Within DFT-PBEsol, BaAl2Sn2 in P4/nmm, tetragonal (remark: without LO-TO splitting) is found to have a maximum zone-center phonon frequency (no LO-TO splitting) of 277 1/cm.
Within PET-OMat-S (machine-learned potential), Sc2RhGa3 in P63/mmc, hexagonal (remark: without LO-TO splitting) is found to have a maximum zone-center phonon frequency (no LO-TO splitting) of 290 1/cm.
Zr3NbAl2C2 in P3m1, trigonal was studied in DFT-PBEsol (remark: without LO-TO splitting), where its maximum zone-center phonon frequency (no LO-TO splitting) equals 601 1/cm.
Within MACE-MPA-0 (machine-learned potential), LaRhGe in P63/mmc, hexagonal (remark: without LO-TO splitting) is found to have a maximum zone-center phonon frequency (no LO-TO splitting) of 205 1/cm.